Calculated properties

crystal	symmetry	case	functional	remark	result
platinum (Pt)	Fm3̄m	(110) face, 15.3 Å slab with stepped termination, surface cell a = 2.79 Å, b = 7.88 Å, outermost Pt site	DFT-r2SCAN	a lower, probably false magnetic state was set aside	QTAIM atomic charge -0.08 e; d_min(Pt-Pt) 2.678 angstrom
fluorinated (111) facet of bixbyite In₂O₃ carrying 3.4 F per square nanometre	-	ligand transfer F* + Sn(acac)2 → acac* + SnF(acac), which hands acac to a top In atom (originally bonded to 3 O and 3 F), lateral cell area of 1.78 nm²	rev-vdW-DF2//r²SCAN+rVV10	r2SCAN+rVV10 missed its lab check on barriers; a higher saddle may lie on the way; a lower path may exist; the barrier may be largely the molecule's release from another site	reaction barrier with respect to the adsorbed reactant 0.88 eV; E_TS − E_separated reactants -0.21 eV; reverse activation barrier relative to the adsorbed products 1.18 eV
gaseous AlCl2(NiPr2)	-	name: dichloro(diisopropylamido)aluminium	ωB97M-V//ωB97X-D3(BJ)	-	vertical ionisation energy (VIE) 8.47 eV
low-density a-InGaZnO₄ model with ρ = 5.24 g·cm⁻³	-	O atom (of a hydroxyl; neighbours In at 2.14 Å (which has 6 O), In at 2.17 Å (5 O); H at 0.967 Å; 0.97 Å from the defect) at interstitial H (charge +1; as a hydroxyl; nearest metals In at 2.6 Å, In at 2.7 Å, Ga at 3.0 Å, Ga at 3.1 Å and Zn at 3.1 Å)	r²SCAN with a full core hole	such values missed their lab check; a learned potential made the glass	shift in the O K-edge absorption threshold with respect to the same atom without the defect 1.86 eV; O K-edge XAS centroid shift vs. the same atom in the defect-free structure 0.65 eV
amorphous mixed oxide of indium, gallium and zinc in the atomic proportions 2:1:1	-	O atom (bonded to 4 In; 3.12 Å from the defect) at an O vacancy (charge 0; the missing O was bonded to 1 In, 1 Ga and 1 Zn; nearest metals Zn at 1.5 Å, Ga at 1.7 Å, In at 2.1 Å, Ga at 2.9 Å and Zn at 3.5 Å)	LAK on r²SCAN geometries	such values missed their lab check; a learned potential made the glass	¹⁷O quadrupole coupling constant (C_Q) 2.44 MHz
host-network oxygen near the interface of a-In₃GaZn₂O₈ covered by a-Al₂O₃	-	2.3 Å into the amorphous In3GaZn2O8 from interface 1, total charge +1, reaction: O-H → H on another O, sought towards the channel's middle	HISS	one path at one site in one model; an end point may not be fully relaxed; the reactants have a lower arrangement; not checked against measurements	activation barrier in the forward direction 0.21 eV; energy of reaction (final minus initial state) -0.73 eV
SiGe (F-43m) with Ga on 1.56% of the Si sites (3.7×10²⁰ cm⁻³)	-	ordered alloy, periodic array of neutral dopants, at the undoped r2SCAN lattice, no spin-orbit coupling	LAK on r²SCAN geometries	the same calculation in HSE06 missed its lab check	computed bandgap shift upon doping, measured between the host-like band edges -0.050 eV
gas-phase reaction PH2(OEt) → PH2(OH) + C2H4	-	-	ωB97M-V//PBE0-D3(BJ)	not checked against measurements	ΔH_rxn at 298 K 71.9 kJ/mol; reaction free energy at 298 K and 1 bar 25 kJ/mol; reaction free energy at 500 K and 1 bar -8 kJ/mol; reaction free energy at 700 K and 1 bar -40 kJ/mol
SiHCl₃ + Si₂H₆ → SiH₂Cl₂ + SiH₃SiH₂Cl (gas-phase ligand exchange)	-	-	CCSD(T)//ωB97X-D3(BJ)	not checked against measurements	H(TS) − H(separated reactants) at 298 K on the singlet (S = 0) surface 189.5 kJ/mol
scandium and tantalum co-doped tetragonal-phase Hf₀.₅Zr₀.₅O₂ (P42/nmc), at 6.25% and 6.25% of cation sites, respectively	-	zero stress, one Hf₁₄Zr₁₄Sc₂Ta₂O₆₄ special quasirandom structure (SQS)	r²SCAN+rVV10	this method missed its lab check	energy referenced to the polar Pca21 structure 54.8 meV per formula unit
gaseous SiEt(OMe)	-	name: ethyl(methoxo)silicon	binary-encounter-Bethe (BEB) theory on Hartree-Fock orbitals with an ωB97M-V threshold	not checked against measurements	total electron impact ionisation cross-section at 70 eV 13.3 Å²; total electron impact ionisation cross-section at 100 eV 12.8 Å²; total electron impact ionisation cross-section at 200 eV 10.1 Å²; total electron impact ionisation cross-section at 500 eV 5.89 Å²; total electron impact ionisation cross-section at 1000 eV 3.56 Å²
P42/nmc-phase HfO₂ whose cation sites are 6.25% Yb and whose O sites are 1.56% vacant, the vacancies compensating the dopant	-	zero stress, one Hf₃₀Yb₂O₆₃ special quasirandom structure (SQS)	r²SCAN+rVV10	this method missed its lab check	energy referenced to the polar Pca21 structure 43.0 meV per formula unit
Nb	Im-3m	Ge on Nb's site at the coherent twin boundary on (112), after sliding sideways from the ideal structure	PBEsol on r²SCAN geometries	not checked against measurements; the reference site may not be converged	ΔE_seg (site adjacent to the fault plane, nearest position, negative = segregation favored) -0.113 eV
isolated neutral In–Lu atom pair	-	stationary Lu atom bombarded by In at the stated lab energy, classical treatment, repulsive wall only, lowest state found	scalar-relativistic r²SCAN	not checked against measurements	nuclear stopping cross section per target atom at a projectile energy of 166 eV 428 eV Å²; nuclear stopping cross section per target atom at a projectile energy of 497 eV 816 eV Å²; nuclear stopping cross section per target atom at a projectile energy of 1656 eV 1570 eV Å²; nuclear stopping cross section per target atom at a projectile energy of 4969 eV 2660 eV Å²
BaPdSi₃	I4mm	DFT-r2SCAN optimised crystal structure	LAK + Boltzmann transport with a constant mean free path	the same calculation in r2SCAN missed its lab check	295 K ordinary Hall coeff. (low field, B along a, − for electrons, + for holes) 0.023 ×10⁻¹⁰ m³/C; ordinary Hall resistivity per unit field ρ_H/B at 295 K for weak B along c (negative for electron-like conduction) 0.250 ×10⁻¹⁰ m³/C; directionally averaged low-field Hall coefficient R_0 at T = 295 K 0.099 ×10⁻¹⁰ m³/C
antipolar o-Hf₀.₅Zr₀.₅O₂ (Pbca) containing 6.25% Y and 3.12% Ce on a cation basis plus compensating V_O on 1.56% of the O sublattice	-	zero stress, one Zr₁₅Hf₁₄Y₂CeO₆₃ special quasirandom structure (SQS)	DFT-r2SCAN	not checked against measurements	energy referenced to the polar Pca21 structure -5.4 meV per formula unit
gaseous HfCp2(OMe)2	-	name: bis(cyclopentadienyl)dimethoxohafnium	ωB97M-V without VV10//ωB97X-D3(BJ)	-	permanent dipole moment (PDM) 0.90 D
clean W(110) surface	-	reaction [C4H7O]* + HfCl4 → Cl* + [C4H7O]HfCl3* at a full inhibitor layer of butanoic acid (bound by nPrCOOH → C4H7O* + O* + ½ H2; 4.0 per nm²), lateral cell area: 1.48 nm²	r²SCAN+rVV10	-	interatomic distance between the reacting hafnium and oxygen atoms at the transition state 2.55 angstrom; interatomic distance between the reacting hafnium and chlorine atoms at the transition state 3.47 angstrom; interatomic distance between the reacting chlorine and tungsten atoms at the transition state 2.50 angstrom
ruthenium (Ru)	P6₃/mmc	compressive loading in the [0001] direction, uniaxial stress state	DFT-r2SCAN	not checked against measurements	ideal compressive strength (first maximum of the true stress) 72.6 GPa; compressive engineering strain at peak stress 14 %; ideal strength to Young's modulus ratio 0.123
HZO (HfZrO₄)	P1̄	Br substituting for O, ordered alloy, host site 2i (neighbors: 1 × Hf, 2 × Zr, 1 × O, ⟨d⟩ = 2.20 Å), μ_i = μ_i(pure element)	r²SCAN with HSE06 band edges	not converged with the cell's size; not checked against measurements	formation energy with the Fermi level at midgap 5.55 eV; lowest-formation-energy charge state at midgap 1 e
cuprite (cuprous oxide)	-	K interstitial	DFT-r2SCAN	the guest may have taken a host atom's site; this charge state isn't settled	closest potassium–oxygen distance, charge state +1 2.43 angstrom
silicon on W sites in the tetragonal WSi₂(110) / N-terminated TiN(111) coincidence interface	-	1 antisite/0.71 nm², 4:9 surface-cell match, twist angle 0.2°, strain in TiN of 1.2% and 0.4%	DFT-PBEsol	the same calculation in r2SCAN missed its lab check; an idealized interface, with no sites tried inside the TiN	work-of-separation change per antisite atom, Rice–Wang, TiN fracture surface (embrittling if negative) -2.95 eV
gas-phase dissociative ionization e⁻ + ZnCl(NEt2) → ZnCl⁺ + NEt2 + 2 e⁻	-	-	B2GP-PLYP-D3(BJ)//ωB97X-D3(BJ)	not checked against measurements	E_th (thermochemical, 0 K) 11.92 eV
BaTl₂	P6₃/mmc	DFT-r2SCAN optimised crystal structure	r²SCAN + Boltzmann transport with a constant mean free path	this method missed its lab check; the mean Hall coefficient's sign depends on the scattering that is assumed; the bands' parts of the mean Hall coefficient nearly cancel, so unequal scattering could change even its sign	295 K ordinary Hall coeff. (low field, B along a, − for electrons, + for holes) 3.72 ×10⁻¹⁰ m³/C; ordinary Hall resistivity per unit field ρ_H/B at 295 K for weak B along c (negative for electron-like conduction) 16.7 ×10⁻¹⁰ m³/C; directionally averaged low-field Hall coefficient R_0 at T = 295 K 8.05 ×10⁻¹⁰ m³/C